Calculated properties

## V₄N₂PAs(11-20) (P-6m2), 7.5 Å film
optB88-vdW results
remark: doubtful: it includes the strain energy of another functional's geometry
E_surf: 1.81 J/m²

## AuInSn(110) (F-43m), 11.7 Å film
PBEsol results
E_surf: 0.62 J/m²